Calculated properties

crystal	symmetry	system	theory	remark	result	experiment
BeGeAsP	Cc	-	r²SCAN	-	lattice thermal conductivity in its best direction at 300 K by the Boltzmann equation in r2SCAN 50.49 W/(m K)	-
triclinic bismuth zinc vanadium oxide BiZn2VO6	No. 2	temperature: 900, bands: hse06, doping: 19	Boltzmann transport at a constant relaxation time (r2SCAN's bands fitted to HSE06's, with spin-orbit coupling)	-	Seebeck coefficient with 10¹⁹ holes per cm³ at 900 K from the bands alone 572 μV/K; conductivity mass with 10¹⁹ holes per cm³ at 900 K 3.94 mₑ; complexity factor with 10¹⁹ holes per cm³ at 900 K 0.6; peak power factor with holes at 900 K for 10 fs 20.7 μW/(cm K²); peak power factor with holes at 900 K for 10 fs along the best axis 27.0 μW/(cm K²); ratio of the best axis's peak power factor with holes at 900 K to the worst axis's at that doping 2.3	-
Sc2AgSi2	P4/mbm	-	r2SCAN+rVV10, from the optical spectrum	-	plasma energy of the free electrons 3.68 eV	-
sigma-Ni2P2O7	-	-	Boltzmann equation in the hybrid HSE06	-	share of the lattice thermal conductivity that is tunnelling between modes at 300 K by the Boltzmann equation in HSE06 17.03 %; mean width of the phonons, as a share of their frequency, at 300 K by the Boltzmann equation in HSE06 3.64 %	-
orthorhombic praseodymium rhenium silicide PrRe4Si2	No. 65	-	r2SCAN, for the best-conducting or the mean polarisation	above a zero of ε1 at 0.72 eV that is too damped to count	energy of the lowest plasmon for the best-conducting or the mean polarisation 18.41 eV	-
L12 Ni3Ge	-	-	r2SCAN+rVV10	-	bulk modulus 223 GPa	-
orthorhombic Ba4Cu3Mn2O4S4	No. 72	(101) slab	r²SCAN	-	surface energy 0.67 J/m²	-
trigonal Li2BaMnV2O8	No. 147	-	r2SCAN+U	-	shear modulus 44 GPa; Young's modulus 112 GPa	-
hexagonal magnesium tin oxide Mg2Sn3O8	No. 186	-	HSE	-	lattice thermal conductivity along a at 300 K by the Boltzmann equation in HSE06 13.89 W/(m K); lattice thermal conductivity along b at 300 K by the Boltzmann equation in HSE06 13.89 W/(m K); lattice thermal conductivity along c at 300 K by the Boltzmann equation in HSE06 6.70 W/(m K); free path beyond which half of the heat is carried at 300 K by the Boltzmann equation in HSE06 97.6 nm; mean lattice thermal conductivity with one isotope of each element at 300 K by the Boltzmann equation in HSE06 11.74 W/(m K); share of the heat-carrying phonons' scattering that is by four-phonon collisions at 300 K by the Boltzmann equation in HSE06 3.0 %	-
orthorhombic Y-Ru-Al compound YRu2Al10	No. 63	-	r²SCAN	-	bulk modulus 124 GPa	-
zincblende ZnTe	-	-	r²SCAN	-	density-of-states mass of the electrons 0.12 mₑ; density-of-states mass of the holes 1.57 mₑ; electrons' least distance to the next band, among the states near their edge 2.89 eV; electron mass in the lightest direction 0.12 mₑ; electron mass in the heaviest direction 0.12 mₑ; distance from the electrons' edge to the other spin's 0.00 eV	electron mass 0.122 m_e (cubic)
orthorhombic strontium calcium silicide SrCaSi	No. 62	-	r2SCAN+U	-	shear modulus 25 GPa; Young's modulus 61 GPa	-
trigonal lutetium silver telluride LuAgTe2	No. 156	carriers: holes	a model fitted to full electron-phonon transport (PBEsol, on bands fitted to HSE06's, with spin-orbit coupling)	-	best power factor with holes, as a mean over directions, by a model fitted to full matrix elements 5.5 μW/(cm K²)	-
orthorhombic thorium tantalum oxide ThTa2O7	No. 74	-	r2SCAN+rVV10	-	calculated band gap 2.95 eV	-
tetragonal magnesium mercury telluride MgHgTe2	No. 115	-	r²SCAN	-	lattice thermal conductivity along a at 300 K by the Boltzmann equation in r2SCAN 1.50 W/(m K); lattice thermal conductivity along b at 300 K by the Boltzmann equation in r2SCAN 1.50 W/(m K); lattice thermal conductivity along c at 300 K by the Boltzmann equation in r2SCAN 1.11 W/(m K); free path beyond which half of the heat is carried at 300 K by the Boltzmann equation in r2SCAN 14.6 nm; mean lattice thermal conductivity with one isotope of each element at 300 K by the Boltzmann equation in r2SCAN 1.39 W/(m K); share of the heat-carrying phonons' scattering that is by four-phonon collisions at 300 K by the Boltzmann equation in r2SCAN 33.0 %	-
spinel ZnV2O4	-	-	r²SCAN	-	calculated least direct gap 0.34 eV	-